Calculated properties

Task: estimate the r2SCAN+rVV10 result for RbLiPbO2 (C2/m, No. 12).
Answer: ΔE_hull 26 meV per atom, cohesion energy 3.82 eV per atom, crystal density 5.76 g cm⁻³ and formation energy per atom including spin-orbit coupling -1.539 eV per atom

Task: estimate the r2SCAN result for ScMgIrPd (P4mm).
Answer: Fermi-level DOS including spin-orbit effects 0.20 per eV per atom

Q: What does r2SCAN give for Ba2Sr4Ca3 (C2/m, No. 12)?
A: The mean Bader charge on barium atoms is 0.42 e, the mean Bader charge on strontium atoms is 0.56 e and the mean Bader charge on calcium atoms is -1.02 e.

Q: What does r2SCAN give for the Mössbauer signal from 99Ru nuclei in LaEuRu4Si4 (P4/mmm, No. 123)?
A: The δ_IS (Ru, rel. to Ru metal) is -0.30 mm/s, the eQV_zz(Ru) is 0.53 mm/s, the Ru-site V_zz is 6.83 ×10²¹ V/m² and the Ru quadrupolar asymmetry parameter η_Q is 0.07.

Q: What does r2SCAN give for beta-Ti2Se?
A: The single-crystal elastic constant C11 is 222 GPa, the single-crystal elastic constant C12 is 95.6 GPa, the single-crystal elastic constant C13 is 89.7 GPa, the single-crystal elastic constant C22 is 208 GPa, the single-crystal elastic constant C23 is 99.1 GPa and the single-crystal elastic constant C33 is 229 GPa.

Q: What does r2SCAN+rVV10 shifted to the HSE06 gap give for C28H34N4 (P-1, No. 2)?
A: The long-wavelength refractive index is 1.77, the high-frequency relative permittivity is 3.13, the RI at 589 nm is 1.82, the birefringence in the long-wavelength limit is 0.395, the refractive-index anisotropy at 589 nm is 0.462 and the Abbe number V_d is 20.

Q: What does r2SCAN+U shifted to the HSE06 gap give for CaYV2O6 (P21)?
A: The long-wavelength refractive index is 2.44, the high-frequency relative permittivity is 5.96, the RI at 589 nm is 3.87, the birefringence in the long-wavelength limit is 0.349, the refractive-index anisotropy at 589 nm is 2.145 and the photon energy at which the direct absorption coefficient reaches 1 μm⁻¹ is 2.07 eV.

Q: What does r2SCAN shifted to the HSE06 gap with spin–orbit coupling give for Sb2OTe2 (C2/m, No. 12)?
A: The calculated absorption threshold measured from the band-gap energy is 0.17 eV, the photon energy at which the direct absorption coefficient reaches 10 μm⁻¹ is 1.68 eV, the direct-transition absorption coefficient α(589 nm) is 31 per μm and the ideal solar conversion efficiency of a 0.5 micron thick PV cell without phonon-assisted absorption is 8.1 %.

Task: estimate the r2SCAN shifted to the HSE06 gap result for TlV2S4 (Imm2).
Answer: calculated absorption threshold measured from the band-gap energy 0.34 eV, photon energy at which the direct absorption coefficient reaches 10 μm⁻¹ 1.21 eV, direct-transition absorption coefficient α(589 nm) 11 per μm and ideal solar conversion efficiency of a 0.5 micron thick PV cell without phonon-assisted absorption 20.0 %

Task: estimate the r2SCAN result for ScRuRhSi (F-43m, No. 216).
Answer: imaginary part of the interband dielectric function at 0.5 eV 24, imaginary part of the interband dielectric function at 0.75 eV 19, imaginary part of the interband dielectric function at 1 eV 26, imaginary part of the interband dielectric function at 1.25 eV 27, imaginary part of the interband dielectric function at 1.5 eV 25 and imaginary part of the interband dielectric function at 2 eV 22

Q: What does r2SCAN+rVV10 give for Ba6Ge2NH (P2_1/c, No. 14)?
A: The electron DOS effective mass is 0.99 m₀, the N_C (300 K) is 2.5e+19 cm^-3, the ΔE to next CB is 0.13 eV, the effective mass of holes is 0.88 m₀, the m*_DOS,h is 3.0 m₀ and the 300 K effective density of valence-band states N_V is 1.3e+20 cm^-3.

Q: What does r2SCAN+rVV10 give for Tl2HgGeTe4 (I-42m)?
A: The mean Bader charge on thallium atoms is 0.48 e, the mean Bader charge on mercury atoms is 0.17 e, the mean Bader charge on germanium atoms is 0.45 e and the mean Bader charge on tellurium atoms is -0.40 e.

Task: estimate the r2SCAN result for the 193Ir Mössbauer spectrum of YZr3Ir2 (Pmc21).
Answer: mean isomer shift δ with respect to metallic iridium 2.40 mm/s

Q: What does r2SCAN+U give for ZnVF6 (C2/m, No. 12)?
A: The 300 K effective density of valence-band states N_V is 2.1e+21 cm^-3, the VB1–VB2 splitting in the spin channel of the VBM is 1.87 eV and the separation of the valence-band edges of the two spin channels is 1.93 eV.

Task: estimate the r2SCAN+U result for Ca2CoNbO6 (P21/c).
Answer: Ca-site V_zz -1.99 ×10²¹ V/m², Ca quadrupolar asymmetry parameter η_Q 0.62, Ca quadrupolar coupling constant C_Q (absolute value) 1.96 MHz, highest zero-field quadrupole resonance frequency of the Ca nuclei 0.404 MHz, Co-site V_zz -0.30 ×10²¹ V/m² and Co quadrupolar asymmetry parameter η_Q 0.26

Q: What does r2SCAN give for Ca3PdGa3 (C2/m)?
A: The imaginary part of the interband dielectric function at 0.5 eV is 78, the imaginary part of the interband dielectric function at 0.75 eV is 40, the imaginary part of the interband dielectric function at 1 eV is 25, the imaginary part of the interband dielectric function at 1.25 eV is 24, the imaginary part of the interband dielectric function at 1.5 eV is 23 and the imaginary part of the interband dielectric function at 2 eV is 13.

Q: What does r2SCAN+U+rVV10 give for Pb2VBr6 (R-3)?
A: The m_e* is 0.48 m₀.

Task: estimate the r2SCAN+rVV10 result for Ba2MgP2 (Cmc2_1, No. 36).
Answer: energy separation ΔE to the next valence band 0.14 eV

Q: What does r2SCAN give for Ba2PdAu6Si (R-3m, No. 166)?
A: The heat of formation is -0.57 eV per atom.

Q: What does HSE06 give for CaTi(BO3)2 (R-3, No. 148)?
A: The calculated direct band gap is 4.91 eV and the calculated E_g^SOC is 4.91 eV.

Q: What does r2SCAN give for LaCu2O4 (I4_1/a, No. 88)?
A: The m_e* in the ab plane is 1.8 m₀ and the conduction-band effective mass along c is 1.0 m₀.

Task: estimate the r2SCAN+rVV10 result for C28H24N2O2S (C2, No. 5).
Answer: B_0 12 GPa

Task: estimate the r2SCAN result for Ca2CuGe (P2_1/m, No. 11).
Answer: Cu-site V_zz -7.34 ×10²¹ V/m², Cu quadrupolar asymmetry parameter η_Q 0.99, Cu quadrupolar coupling constant C_Q (absolute value) 39.0 MHz, highest zero-field quadrupole resonance frequency of the Cu nuclei 22.5 MHz, Ge-site V_zz 4.34 ×10²¹ V/m² and Ge quadrupolar asymmetry parameter η_Q 0.47

Task: estimate the r2SCAN result for Zr2IrGa8 (P4/mmm, No. 123).
Answer: heat of formation -0.50 eV per atom